DFT results

According to r2SCAN, Y2Pd3Si5 (yttrium palladium silicide) (Ibam, #72) has a states at the Fermi level of 0.24 per eV per atom.
At the r2SCAN level, the La-Sc-Al compound LaSc3Al8 (P3m1, #156) shows a states at the Fermi level of 0.56 per eV per atom.